Calculated properties

## Mg2SiO4 (Cmc21), Na substituting for Si, 1 in 6
DFT-LDA results
net magnetic moment of the simulation cell (spin only): 3 Bohr magnetons
maximum atom-resolved spin moment: 0.451 Bohr magnetons

## chalcopyrite MgGeAs2, P_Ge center, 1/8 substitution
HSE06 hybrid DFT results
calculated max. energy gap near E_F: 1.117 eV
calculated ε(lowest unoccupied) − ε(highest occupied): 0.000 eV